Simulation summary

formula, symmetry, functional, remark, result
Rb₂InGaAs₂O, #8, DFT-r2SCAN, -, density 4.722 g/cm³; mean distance to the nearest neighbour 2.455 Å; lattice constant a 12.67 Å; lattice constant b 4.182 Å; lattice constant c 8.058 Å; β of the conventional cell 120.8 °
AgAuTa₂S₆, #12, DFT-r2SCAN, -, density 7.646 g/cm³; mean distance to the nearest neighbour 2.460 Å; lattice constant a 14.28 Å; lattice constant b 3.390 Å; lattice constant c 7.714 Å; β of the conventional cell 92.05 °
HfZr₂PtAuNiAl₃, #44, DFT-r2SCAN, -, density 9.537 g/cm³; mean distance to the nearest neighbour 2.617 Å; lattice constant a 7.878 Å; lattice constant b 11.63 Å; lattice constant c 6.784 Å; mean distance from Pt to its 9 nearest neighbours 2.760 Å
Lu₂NbVO₈, #119, DFT-HSE06, -, density 6.366 g/cm³; mean distance to the nearest neighbour 1.847 Å; lattice constant a 7.110 Å; lattice constant c 6.417 Å; mean distance from V to its 4 nearest neighbours 1.701 Å; mean distance from Nb to its 4 nearest neighbours 1.828 Å
SrCaSO, I41md, DFT-HSE06, -, density 3.519 g/cm³; mean distance to the nearest neighbour 2.467 Å; lattice constant a 5.590 Å; lattice constant c 10.62 Å; mean distance from O to its 6 nearest neighbours 2.667 Å; mean distance from S to its 6 nearest neighbours 2.849 Å
In3La2YGa3, Amm2, DFT-r2SCAN, -, density 6.824 g/cm³; mean distance to the nearest neighbour 2.903 Å; lattice constant a 4.511 Å; lattice constant b 13.02 Å; lattice constant c 7.624 Å; mean distance from Y to its 11 nearest neighbours 3.312 Å
Pt4Zn2SiGe, Pm, DFT-r2SCAN, -, density 12.91 g/cm³; mean distance to the nearest neighbour 2.491 Å; mean distance from Si to its 6 nearest neighbours 2.459 Å; mean distance from Ge to its 6 nearest neighbours 2.486 Å
NaAu3Co4O8, Imm2, DFT-HSE06, -, density 9.310 g/cm³; mean distance to the nearest neighbour 1.945 Å; lattice constant a 2.889 Å; lattice constant b 24.13 Å; lattice constant c 5.002 Å; mean distance from Au to its 2 nearest neighbours 2.064 Å
Ni₅AlSeS, #63, r2SCAN+rVV10, -, density 6.455 g/cm³; mean distance to the nearest neighbour 2.271 Å; lattice constant a 4.986 Å; lattice constant b 17.85 Å; lattice constant c 4.988 Å; mean distance from Se to its 4 nearest neighbours 2.309 Å
Cr₂CuAgSbS₆, #5, DFT-r2SCAN, -, density 4.031 g/cm³; mean distance to the nearest neighbour 2.315 Å; lattice constant a 6.311 Å; lattice constant b 10.88 Å; lattice constant c 7.374 Å; β of the conventional cell 106.4 °
Na₂ZnCuF₆, #38, DFT-PBEsol, -, density 4.226 g/cm³; mean distance to the nearest neighbour 2.076 Å; lattice constant a 14.85 Å; lattice constant b 3.062 Å; lattice constant c 9.988 Å; mean distance from Cu to its 6 nearest neighbours 2.023 Å
NbV₃B₄, #8, DFT-r2SCAN, -, density 6.212 g/cm³; mean distance to the nearest neighbour 2.035 Å; lattice constant a 6.224 Å; lattice constant b 6.032 Å; lattice constant c 4.399 Å; β of the conventional cell 110.7 °
Mg₅ZnS₅Se, #146, DFT-HSE06, -, density 2.597 g/cm³; mean distance to the nearest neighbour 2.420 Å; lattice constant a 6.975 Å; lattice constant c 19.40 Å; mean distance from Zn to its 4 nearest neighbours 2.379 Å; mean distance from Mg to its 4 nearest neighbours 2.470 Å
Ni₅Hg, #65, DFT-PBEsol, doubtful, density 11.55 g/cm³
YScTa2Ir4Sb2P2, Pm, DFT-HSE06, -, density 11.32 g/cm³; mean distance to the nearest neighbour 2.555 Å; lattice constant a 6.088 Å; lattice constant b 4.329 Å; lattice constant c 8.743 Å; β of the conventional cell 90.26 °
Na₄NiPtSe₄, #8, DFT-PBEsol, -, density 5.074 g/cm³; mean distance to the nearest neighbour 2.620 Å; lattice constant a 10.74 Å; lattice constant b 3.598 Å; lattice constant c 11.21 Å; β of the conventional cell 90.03 °
Mn₄Al₃Zn, #229, DFT-PBEsol, -, density 6.106 g/cm³; mean distance to the nearest neighbour 2.528 Å; lattice constant a 5.839 Å; mean distance from Al to its 8 nearest neighbours 2.528 Å; mean distance from Zn to its 8 nearest neighbours 2.528 Å
PtPd₄Ag₃Au, #44, DFT-r2SCAN, -, density 13.19 g/cm³; mean distance to the nearest neighbour 2.800 Å; lattice constant a 3.935 Å; lattice constant b 8.534 Å; lattice constant c 8.556 Å; mean distance from Ag to its 12 nearest neighbours 2.835 Å
BaSrZrTaO₆, #216, DFT-r2SCAN, -, density 7.041 g/cm³; mean distance to the nearest neighbour 2.202 Å; lattice constant a 8.240 Å; mean distance from Ba to its 12 nearest neighbours 2.914 Å; mean distance from Sr to its 12 nearest neighbours 2.914 Å
Ru₃Co₃Rh₂, #25, DFT-r2SCAN, -, density 11.20 g/cm³; mean distance to the nearest neighbour 2.574 Å; lattice constant a 2.671 Å; lattice constant b 4.196 Å; lattice constant c 9.077 Å; mean distance from Rh to its 12 nearest neighbours 2.625 Å
Sc8Si4CN, Cmmm, DFT-r2SCAN, -, density 3.193 g/cm³; mean distance to the nearest neighbour 2.370 Å; lattice constant a 6.052 Å; lattice constant b 14.14 Å; lattice constant c 6.051 Å; mean distance from N to its 6 nearest neighbours 2.196 Å
Zr₃Ni₄As₂Sb₂, #121, DFT-HSE06, -, density 7.345 g/cm³; mean distance to the nearest neighbour 2.518 Å; lattice constant a 5.971 Å; lattice constant c 11.44 Å; mean distance from As to its 8 nearest neighbours 2.725 Å
Rb₂Na₂Cd₂Te₃Se, #6, DFT-PBEsol, -, density 4.468 g/cm³; mean distance to the nearest neighbour 2.988 Å; lattice constant a 6.712 Å; lattice constant b 6.678 Å; lattice constant c 8.128 Å; β of the conventional cell 112.8 °
CoNiCu₆Al₄, #12, DFT-PBEsol, -, density 6.770 g/cm³; mean distance to the nearest neighbour 2.533 Å; lattice constant a 24.91 Å; lattice constant b 2.640 Å; lattice constant c 4.603 Å; β of the conventional cell 100.5 °
Zn5S3Se2, Immm, DFT-r2SCAN, -, density 5.595 g/cm³; mean distance to the nearest neighbour 2.542 Å; lattice constant a 3.641 Å; lattice constant b 5.173 Å; lattice constant c 18.31 Å; mean distance from Zn to its 6 nearest neighbours 2.584 Å
GePTe₃, #11, r2SCAN+rVV10, -, density 6.021 g/cm³; mean distance to the nearest neighbour 2.723 Å; lattice constant a 6.741 Å; lattice constant b 3.974 Å; lattice constant c 10.01 Å; β of the conventional cell 90.16 °
Hf₂TiSnS₆Se₂, #8, r2SCAN+D3(BJ), -, density 5.369 g/cm³; mean distance to the nearest neighbour 2.504 Å; lattice constant a 11.89 Å; lattice constant b 7.272 Å; lattice constant c 8.625 Å; β of the conventional cell 133.5 °
Co₂FeNi, #25, DFT-PBEsol, -, density 9.160 g/cm³; mean distance to the nearest neighbour 2.453 Å; mean distance from Ni to its 12 nearest neighbours 2.460 Å; mean distance from Fe to its 12 nearest neighbours 2.462 Å
Mg3BeTe4, P-43m, DFT-r2SCAN, -, density 4.003 g/cm³; mean distance to the nearest neighbour 2.612 Å; lattice constant a 6.263 Å; mean distance from Be to its 4 nearest neighbours 2.506 Å; mean distance from Mg to its 4 nearest neighbours 2.788 Å
K₃AgF₄, #194, DFT-r2SCAN, -, density 3.588 g/cm³; mean distance to the nearest neighbour 2.593 Å; lattice constant a 7.146 Å; lattice constant c 6.302 Å; mean distance from Ag to its 6 nearest neighbours 2.596 Å; mean distance from K to its 6 nearest neighbours 2.596 Å
Ca4PdPt3In2, P1, DFT-r2SCAN, -, density 7.915 g/cm³; mean distance to the nearest neighbour 2.811 Å; lattice constant a 5.693 Å; lattice constant b 5.803 Å; lattice constant c 8.143 Å; mean distance from Pt to its 10 nearest neighbours 2.994 Å
Li₁₂As₂BiP, #44, DFT-PBEsol, -, density 2.972 g/cm³; mean distance to the nearest neighbour 2.542 Å; lattice constant a 4.406 Å; lattice constant b 15.70 Å; lattice constant c 7.642 Å; mean distance from Bi to its 11 nearest neighbours 2.815 Å